Computed values

We ran transition-state theory on rev-vdW-DF2//r²SCAN+rVV10 on the etch step (*Si)2(*SiH)Si(OH) + HF(g) + H2O(g) → (*Si)(*SiH)SiF(OH) + *SiH + H2O(g) (HF breaking the Si-Si back bond, with H2O as the proton's relay) on Si(100)-(2×1) bearing one H and one OH per dimer, with the OH groups lined up along one side of the row (1.18 nm² cell) (remark: r2SCAN+rVV10 missed its lab check on barriers; a higher saddle may lie on the way) and found that its log10 of the rate constant of crossing the barrier in s⁻¹ (from the adsorbed state, 25 °C) is -18.4, its log10 of the rate constant of crossing the barrier in s⁻¹ (from the adsorbed state, 250 °C) is -5.2 and its log10 of the rate constant of crossing the barrier in s⁻¹ (from the adsorbed state, 600 °C) is 1.8. We ran LAK on r²SCAN geometries on a Zn atom (bonded to 4 O at 1.90 to 2.06 Å) in a-InGaZnO4 at a low density of 5.53 g/cm³ (defect-free, quenched sample 5) (remark: such values missed their lab check; a learned potential made the glass) and found that its quadrupole coupling C_Q of ⁶⁷Zn is -21.6 MHz. When the gas-phase oxygen transfer MoO2(acac)2 + CO → MoO(acac)2 + CO2 (acac: acetylacetonate) is calculated with ωB97X-D3(BJ), the Mo-O distance (reacting bond in the first reactant) is 1.67 Å, the Mo-O Mayer bond order (reacting bond in the first reactant) is 2.04 and the Hirshfeld charge on the Mo in the first reactant is 0.93 e. We ran optB88-vdW//rev-vdW-DF2 on CCHC(O)CHCC adsorbed on Mo(110) (remark: the same calculation in rev-vdW-DF2 missed its lab check) and found that its formation energy (against CH4(g), H2O(g) and H2(g)) is 4.96 eV. When an O atom (neighbours Zn at 1.96 Å (which has 3 O), Zn at 1.96 Å (4 O), Zn at 1.98 Å (4 O), Zn at 2.14 Å (5 O); 3.2 Å from the defect) at an O vacancy holding one H (charge 0; as H on metal; the missing O was bonded to 1 In, 1 Ga and 2 Zn; nearest metals Zn at 1.7 Å, Zn at 1.9 Å, Ga at 2.2 Å, In at 2.3 Å and Zn at 2.8 Å) in amorphous In-Ga-Zn oxide (In:Ga:Zn = 1:3:6) is calculated with DFT-r2SCAN (remark: not checked against measurements; a learned potential made the glass; it may ionize in a larger cell; this form is never the stable one in HSE06), the isotropic ¹⁷O hyperfine coupling is -75.5 MHz, the principal ¹⁷O hyperfine value (smallest in size) is -66.4 MHz, the principal ¹⁷O hyperfine value (middle in size) is -66.7 MHz and the principal ¹⁷O hyperfine value (largest in size) is -93.5 MHz. When the reaction Rh(cod)* → Rh(cyclo[CCH2CH2CHCHCH2CH2CH])* + H* on Rh(211) (cod: 1,5-cyclooctadiene) is calculated with harmonic transition-state theory on optB88-vdW//rev-vdW-DF2 (remark: the same calculation in rev-vdW-DF2 missed its lab check on barriers), the log10 of the forward rate constant in s⁻¹ (200 °C) is 10.5, the log10 of the forward rate constant in s⁻¹ (300 °C) is 10.9, the log10 of the forward rate constant in s⁻¹ (400 °C) is 11.2 and the log10 of the backward rate constant in s⁻¹ (300 °C, per site at unit coverages) is 8.9. We ran r²SCAN on HSE06 geometries on oxygen-site nitrogen (NO) in θ-Al2O3 (charge +2, spin 1/2, on the O site with 3 Al at a mean 1.83 Å, about C1 symmetry, nucleus: O with 1 N at 1.38 Å and 2 Al at 1.85 to 2.24 Å, 1.38 Å from the atom with the most spin) (remark: in a test radical the isotropic part was over 25% off the all-electron value) and found that its isotropic ¹⁷O hyperfine coupling a is -34.6 MHz and its axial ¹⁷O hyperfine coupling b (A∥ = a + 2b) is -35.3 MHz. When the reaction MoCl5 → MoCl4(CH3)* + Cl* (in which the surface's Si-C bond parts, with what it took from the surface in brackets) on a-SiO2 (4.1 Si-CH3/nm²) (1.45 nm² cell) is calculated with HSE06-D3(BJ)//r²SCAN+rVV10 with a ωB97M-V cluster correction (remark: r2SCAN+rVV10 missed its lab check on barriers; may include the release of crowding strain; one patch of a glass that a learned potential made; the slab may have a lower form), the transition-state energy (relative to the separated reactants) is 1.37 eV. When Mg/Zr co-substituted wurtzite AlN with cation-site fractions of 16.7% Mg and 16.7% Zr ((0001) film at -2% biaxial strain, one quasi-random Al32Mg8Zr8N48 cell, single domain) is calculated with DFT-r2SCAN (remark: the same calculation in r2SCAN+rVV10 missed its lab check), the piezoelectric constant d33,f of a clamped film (along its normal) is 6.12 pm/V. When the gas-phase dissociation SnH2(NMe2)⁺ → SnH2⁺ (as loosely held pieces) + NMe2 is calculated with ωB97M-V//ωB97X-D3(BJ) (remark: not checked against measurements), the dissociation energy at 0 K is 2.62 eV. We ran DFT-r2SCAN on HfO2 with the monoclinic P21/c structure and dual cation substitution by Al (12.5%) and Ta (12.5%) (stress-free, one quasi-random Hf24Al4Ta4O64 cell) (remark: not checked against measurements) and found that its shortest edge of the pseudocubic cell is 5.054 Å, its middle edge of the pseudocubic cell is 5.070 Å and its longest edge of the pseudocubic cell is 5.292 Å. When Ag in place of one Al atom 2.2 Å below the Al/Rh-terminated RhAl(110) surface is calculated with rev-vdW-DF2, the height of Ag above the clean surface's top atoms is -2.19 Å, the displacement of Ag from the lattice site is 0.01 Å, the distance from Ag to the nearest Rh is 2.63 Å, the distance from Ag to the nearest Al is 2.95 Å, the Bader charge of Ag is -0.12 e and the largest displacement of a host atom is 0.13 Å. We ran PBEsol + Landauer transport on the (102) boundary between twin-related grains of MnP-type NiSi (remark: the same calculation in r2SCAN missed its lab check on pure metals' clean boundaries) and found that its specific resistance is 1.14 fΩ m², its mean electron reflection probability is 40.3 % and its Landauer conductance per area is 0.3529 ×10¹⁵ S/m². We ran PBEsol ΔSCF on r²SCAN+rVV10 geometries on a C atom (bonded to H and 2 C) of intact adsorbed acetylacetone (enol) on OH-terminated amorphous HfO2 (6.7 OH nm⁻²) (coverage 0.84 per nm²) (remark: not checked against measurements; one small patch, and a learned potential made the glass) and found that its core-level C 1s binding-energy shift (relative to C bonded to H and 2 C in gaseous Hacac) is -0.58 eV. When yttrium-site titanium (TiY) in C-type Y2O3 (on the 8a site with 6 O neighbours at a mean 2.28 Å) is calculated with DD-RSH-CAM (remark: this method missed its lab check on levels), the emission width at 300 K (hole capture at charge 0) is 0.77 eV. We ran PBE0-D3(BJ)//ωB97X-D3(BJ) on the gas-phase dissociative ionization e⁻ + SiCl(NMe2) → SiCl + NMe2⁺ + 2 e⁻ (remark: not checked against measurements; a ground state's spin is unsure; the ion is taken intact, though it has a lower isomer) and found that its thermochemical threshold energy at 0 K is 12.58 eV.